bare Ir(111), ordered monolayer of the thiol C2H6S (R-SH → RS* + ½ H2, R = ethyl), 5.24 molecules per nm², 1 per cell; optB88-vdW on rev-vdW-DF2 geometries (remark: not checked against measurements; noisy by about 0.05 eV); work function of the uncoated surface 5.77 eV
bare Ag(111) substrate, ordered monolayer of the thiol C7H8S (R-SH → RS* + ½ H2, R = benzyl), 3.97 molecules per nm², 2 per cell; rev-vdW-DF2 (remark: not checked against measurements); work function of the uncoated surface 4.80 eV
uncoated TiN(100) substrate, ordered monolayer of the sulfonic acid C10H5F17O3S (R-SO3H → RSO3* + ½ H2, R = 1H,1H,2H,2H-perfluorodecyl), 3.2 molecules per nm², 2 per cell; optB88-vdW on rev-vdW-DF2 geometries (remark: not checked against measurements; noisy by about 0.05 eV); work function of the uncoated surface 3.19 eV
uncoated RuAl(110) substrate, ordered monolayer of the thiol C6HF5S (R-SH → RS* + ½ H2, R = pentafluorophenyl), 2.66 molecules per nm², 1 per cell; BEEF-vdW on rev-vdW-DF2 geometries (remark: not checked against measurements; r2SCAN+rVV10's magnetism here may be an artefact); work function of the uncoated surface 4.91 eV
bare Cu(110) substrate, ordered monolayer of the phosphonic acid C10H6F17O3P (R-PO(OH)2 → RPO3H* + ½ H2, R = 1H,1H,2H,2H-perfluorodecyl), 3.72 molecules per nm², 2 per cell; BEEF-vdW on rev-vdW-DF2 geometries (remark: not checked against measurements); work function of the uncoated surface 4.65 eV
bare (0001) surface of θ-TaN ending in an Ta layer, ordered monolayer of the carboxylic acid C9H18O2 (R-COOH → RCOO* + ½ H2, R = octyl), 3.84 molecules per nm², 2 per cell; optB88-vdW on rev-vdW-DF2 geometries (remark: not checked against measurements; noisy by about 0.05 eV); work function of the uncoated surface 5.26 eV